Computed values

C2NY6 (C2/m, monoclinic), (010) face, film thickness 3.5 Å by LDA => density of states within about 0.2 eV of the Fermi energy 1.099 states/eV per atom
As2Cd2KRb (P-3m1, trigonal), neutral missing Rb atom, 24-atom host supercell, chemical potentials taken from the elemental phases by PBEsol => E_form 2.06 eV